Computed values

glassy Ga₂O₃, O vacancy (charge +2) / r²SCAN (remark: not checked against measurements; a learned potential made the glass; with the core hole its sign may differ; some sites aren't minima in HSE06; some sites include a lasting rearrangement of the glass) / site-to-site 1σ variation in the initial-state O 1s CLS for 39 sites, each an average over O within 4 Å of the defect, relative to the same atoms without the defect 0.17 eV